Computed values

At the PBEsol + Landauer transport level, the bcc W(110) / CsCl-type NiAl(110) junction (listed from the bottom up, matched at 6:4 surface cells, strained by up to 2.2%, each crystal's close-packed rows turned from the last one's by 16°) (remark: the same calculation in r2SCAN missed its lab check on sharp joins of pure metals; an idealized interface) shows an AR of 2.39 fΩ m², a R̄ (incident from bottom W) of 66.5 %, a mean R for electrons entering the interface from the upper NiAl of 72.5 % and a Landauer conductance per unit area of 0.2907 ×10¹⁵ S/m². According to PBEsol + Landauer transport, the CsCl-type NiAl (1 1 0) planar fault (initial APB vector 1/2[1 -1 1], final vector ≈ [0.7 -0.7 0.5]) (remark: the same calculation in r2SCAN missed its lab check on pure metals' clean boundaries; it slid to another displacement vector as it relaxed) has an AR of 0.344 fΩ m², a 1 − T̄ (T̄ = mean electron transmission probability) of 26.2 % and a Landauer conductance per unit area of 0.7620 ×10¹⁵ S/m². According to LAK + Landauer transport, the D023 Al3Zr(114) / 7.7 F atoms per nm² / D023 Al3Zr(114) junction (listed from the bottom up, close-packed rows parallel, the two leads aligned) (remark: the same calculation in r2SCAN missed its lab check on sharp joins of pure metals; an idealized interface) has an AR of 2.90 fΩ m², a 1 − T̄ (T̄ = mean electron transmission probability) of 52.5 % and a Landauer conductance per unit area of 0.1808 ×10¹⁵ S/m². At the PBEsol with spin–orbit coupling + Landauer transport level, the W-terminated WC-type WC(0001) / fcc Rh(111) junction (listed from the bottom up, matched at 13:16 surface cells, strained by up to 1.2%, each crystal's close-packed rows turned from the last one's by 14°) (remark: the same calculation in r2SCAN missed its lab check on sharp joins of pure metals; an idealized interface; a lower structure may exist) shows an AR of 5.05 fΩ m², a mode-averaged reflection probability of electrons injected from the bottom WC electrode of 39.1 %, an average reflection probability R for electrons incident from the upper Rh side of 94.0 % and a Landauer conductance per unit area of 0.1317 ×10¹⁵ S/m².